{"formula": "Cu", "xc": "LDA", "DOS near EF (about ±0.2 eV) [states/eV per atom]": 0.297, "average Fermi velocity [10⁵ m/s]": 10.96}
{"formula": "Y₃Sc₂InN₆", "sg": "P2/m, no. 10", "xc": "GGA-PBE", "calculated minimum vertical band gap [eV]": 0.573}